| Crystal | System | Theory | Remark | Nuclear quadrupole coupling constant C_Q of ¹⁷O [MHz] | Asymmetry parameter η of the electric field gradient tensor |
|---|---|---|---|---|---|
| a-InGaZnO₄ at a low density of 4.75 g/cm³ | O atom (bonded to 1 In and 2 Zn; 3.38 Å from the defect) at an O vacancy holding one H (charge -1; as H on metal; the missing O was bonded to 2 In and 1 Zn; nearest metals In at 2.1 Å, In at 2.1 Å, Zn at 2.2 Å, Zn at 2.7 Å and Zn at 3.6 Å) | DFT (r2SCAN) | such values missed their lab check; a learned potential made the glass; metals trap two of the electrons, and in HSE06 such forms are almost never as stable as charge +1 | 5.45 | 0.64 |